First-principles data

| crystal | case | functional | remark | result |
|---|---|---|---|---|
| Si(111), with one H on each top Si atom | etch step (*Si)GeH2Cl + H2O(g) → *SiH + GeH2Cl(OH)(g) (H2O breaking the last Ge-Si back bond), 1.15 nm² cell | transition-state theory on RPBE//r2SCAN+rVV10 | r2SCAN+rVV10 missed its lab check on barriers; a lower path may exist | log10 of the rate of crossing the barrier in s⁻¹ (from the gas at 1 Torr, per free site, 25 °C) -26.8; log10 of the rate of crossing the barrier in s⁻¹ (from the gas at 1 Torr, per free site, 250 °C) -14.4; log10 of the rate of crossing the barrier in s⁻¹ (from the gas at 1 Torr, per free site, 600 °C) -7.7 |
| α-cristobalite SiO2(101) at a hydroxyl coverage of 4.9 nm⁻² (one OH per silanol Si) | reaction O-Ta(NMe2)4* + H2O2 → O-Ta(NMe2)3(OOH)* + HNMe2 (co-reactant's ligand exchange; following O-H* + Ta(NMe2)5 → O-Ta(NMe2)4* + HNMe2; the grafted Ta is bonded to one O of the surface), 1.63 nm² cell | transition-state theory on HSE06-D3(BJ)//r2SCAN+rVV10 | r2SCAN+rVV10 missed its lab check on barriers; a lower path may exist | log10 of the rate of crossing the barrier in s⁻¹ (from the gas at 1 Torr, per free site, 100 °C) 4.6; log10 of the rate of crossing the barrier in s⁻¹ (from the gas at 1 Torr, per free site, 200 °C) 3.9; log10 of the rate of crossing the barrier in s⁻¹ (from the gas at 1 Torr, per free site, 300 °C) 3.4; log10 of the rate of crossing the barrier in s⁻¹ (from the gas at 1 Torr, per free site, 400 °C) 3.1; log10 of the rate constant of crossing the barrier in s⁻¹ (from the adsorbed state, 100 °C) 7.4; log10 of the rate constant of crossing the barrier in s⁻¹ (from the adsorbed state, 200 °C) 8.5 |
| I-terminated Ge(100)-(2×1) (one I per dimer atom) | etch step (*Ge)2(*GeI)GeI + HI(g) → (*Ge)2GeI2 + *GeHI (HI breaking the Ge-Ge dimer bond), 1.28 nm² cell | transition-state theory on HSE06-D3(BJ)//r2SCAN+rVV10 | r2SCAN+rVV10 missed its lab check on barriers | log10 of the rate of crossing the barrier in s⁻¹ (from the gas at 1 Torr, per free site, 25 °C) -30.8; log10 of the rate of crossing the barrier in s⁻¹ (from the gas at 1 Torr, per free site, 250 °C) -16.4; log10 of the rate of crossing the barrier in s⁻¹ (from the gas at 1 Torr, per free site, 600 °C) -8.5; log10 of the rate constant of crossing the barrier in s⁻¹ (from the adsorbed state, 25 °C) -25.8; log10 of the rate constant of crossing the barrier in s⁻¹ (from the adsorbed state, 250 °C) -9.5; log10 of the rate constant of crossing the barrier in s⁻¹ (from the adsorbed state, 600 °C) -0.9 |
| β-Si3N4(0001) surface with 6.0 Si-H and 6.0 NH groups per nm² | etch step (*N)2(*NH)SiH + HCl(g) → (*N)(*NH)SiHCl + *NH (HCl breaking the Si-N back bond (to *N)), 1.50 nm² cell | transition-state theory on rev-vdW-DF2//r2SCAN+rVV10 | r2SCAN+rVV10 missed its lab check on barriers | log10 of the rate of crossing the barrier in s⁻¹ (from the gas at 1 Torr, per free site, 25 °C) -15.1; log10 of the rate of crossing the barrier in s⁻¹ (from the gas at 1 Torr, per free site, 250 °C) -7.6; log10 of the rate of crossing the barrier in s⁻¹ (from the gas at 1 Torr, per free site, 600 °C) -3.5; log10 of the rate constant of crossing the barrier in s⁻¹ (from the adsorbed state, 25 °C) -10.5; log10 of the rate constant of crossing the barrier in s⁻¹ (from the adsorbed state, 250 °C) -0.9; log10 of the rate constant of crossing the barrier in s⁻¹ (from the adsorbed state, 600 °C) 4.2 |